Simulation summary

A Mg substitutional on Si complexed with Si on the N site in β-Si$_{3}$N$_{4}$ [P6$_{3}$/m] (charge -2, spin 1/2, on the N site with 3 Si at a mean 1.74 Å, about Cs symmetry, nucleus: Si with 4 N at 1.75 to 1.76 Å, 2.83 Å from the atom with the most spin) was studied in PBEsol on HSE06 geometries (remark: the isotropic part lacks core polarization), where its ²⁹Si isotropic hyperfine coupling constant equals 5.66 MHz and its ²⁹Si anisotropic hyperfine parameter b (with A∥ = a + 2b) equals -1.54 MHz.

Within PBEsol on HSE06 geometries, a Cr substitutional on Si in zinc-blende SiGe (an ordered alloy, charge -1, spin 3/2, about C3v symmetry, nucleus: Si with 4 Ge at 2.37 to 2.41 Å, 3.87 Å from the atom with the most spin, mean of 3 alike) (remark: may be spin-contaminated; the isotropic part lacks core polarization) is found to have a ²⁹Si isotropic hyperfine coupling constant of -5.63 MHz and a ²⁹Si anisotropic hyperfine parameter b (with A∥ = a + 2b) of 0.20 MHz.

Within r2SCAN on HSE06 geometries, P on Si's site next to a vacancy of C in 3C-SiC [F-43m] (3C polytype, charge +2, spin 1/2, about C3v symmetry, nucleus: Si with 3 C at 1.84 to 1.86 Å, 3.27 Å from the atom with the most spin, mean of 3 alike) (remark: the isotropic part lacks core polarization) is found to have a ²⁹Si isotropic hyperfine coupling constant of -48.0 MHz and a ²⁹Si anisotropic hyperfine parameter b (with A∥ = a + 2b) of -8.08 MHz.

Within hybrid DFT (HSE06), a B substitutional on Si complexed with interstitial Li in low quartz (SiO$_{2}$) (charge +1, spin 1/2, about C1 symmetry, nucleus: Si with 4 O at 1.59 to 1.67 Å, 1.67 Å from the atom with the most spin) (remark: the isotropic part lacks core polarization) is found to have a ²⁹Si isotropic hyperfine coupling constant of 34.5 MHz and a ²⁹Si anisotropic hyperfine parameter b (with A∥ = a + 2b) of -0.88 MHz.

Within PBEsol on HSE06 geometries, a C substitutional on N complexed with a C substitutional on N in Si$_{2}$N$_{2}$O [Cmc2$_{1}$] (charge 0, spin 1, about C1 symmetry, nucleus: Si with 1 O at 1.62 Å, 1 N at 1.72 Å and 2 C at 1.81 to 1.82 Å, 1.82 Å from the atom with the most spin) (remark: the isotropic part lacks core polarization) is found to have a ²⁹Si isotropic hyperfine coupling constant of 25.0 MHz and a ²⁹Si anisotropic hyperfine parameter b (with A∥ = a + 2b) of -0.97 MHz.

Within DD-PBE0 on HSE06 geometries, the Bi–vacancy pair in Si (charge 0, spin 1/2, about Cs symmetry, nucleus: Si with 3 Si at 2.34 to 2.36 Å, with the most spin, mean of 2 alike) (remark: the ground state is unsure; may be spin-contaminated; the isotropic part lacks core polarization) is found to have a ²⁹Si isotropic hyperfine coupling constant of -236 MHz and a ²⁹Si anisotropic hyperfine parameter b (with A∥ = a + 2b) of -42.2 MHz.

An Al substitutional on Si complexed with Si on the Hf site in HfSiO$_{4}$ [I4$_{1}$/amd] (charge -2, spin 1/2, about C1 symmetry, nucleus: Si with 3 O at 1.67 to 1.77 Å, part of the defect and with the most spin) was studied in DD-PBE0 on HSE06 geometries (remark: the isotropic part lacks core polarization), where its ²⁹Si isotropic hyperfine coupling constant equals -2417 MHz and its ²⁹Si anisotropic hyperfine parameter b (with A∥ = a + 2b) equals -54.3 MHz.

An Al substitutional on Hf complexed with a Si substitutional on Hf in monoclinic HfO$_{2}$ [P2$_{1}$/c] (charge 0, spin 1/2, about C1 symmetry, nucleus: Si with 4 O at 1.64 to 1.66 Å, part of the defect, 2.87 Å from the atom with the most spin) was studied in hybrid DFT (HSE06) (remark: a lower, rearranged state exists; the isotropic part lacks core polarization), where its ²⁹Si isotropic hyperfine coupling constant equals 17.7 MHz and its ²⁹Si anisotropic hyperfine parameter b (with A∥ = a + 2b) equals -0.62 MHz.

Within PBEsol on HSE06 geometries, a vacancy of O in ZrSiO4 [I41/amd] (charge +1, spin 1/2, about Cs symmetry, nucleus: Si with 3 O at 1.61 Å, with the most spin) (remark: this charge is never the stable one; the isotropic part lacks core polarization) is found to have a ²⁹Si isotropic hyperfine coupling constant of -459 MHz and a ²⁹Si anisotropic hyperfine parameter b (with A∥ = a + 2b) of -36.5 MHz.

Si on Ge's site next to a vacancy of Ge in rutile GeO2 [P42/mnm] (charge -3, spin 1/2, about C1 symmetry, nucleus: Si with 6 O at 1.76 to 1.81 Å, part of the defect, 1.8 Å from the atom with the most spin) was studied in PBEsol on HSE06 geometries (remark: the isotropic part lacks core polarization), where its ²⁹Si isotropic hyperfine coupling constant equals 20.3 MHz and its ²⁹Si anisotropic hyperfine parameter b (with A∥ = a + 2b) equals -0.54 MHz.

A Cl substitutional on O complexed with a Si substitutional on Al in α-Al$_{2}$O$_{3}$ (charge -1, spin 1/2, about C1 symmetry, nucleus: Si with 3 O at 1.84 to 2.03 Å, part of the defect and with the most spin) was studied in PBEsol on HSE06 geometries (remark: the isotropic part lacks core polarization), where its ²⁹Si isotropic hyperfine coupling constant equals -747 MHz and its ²⁹Si anisotropic hyperfine parameter b (with A∥ = a + 2b) equals -75.4 MHz.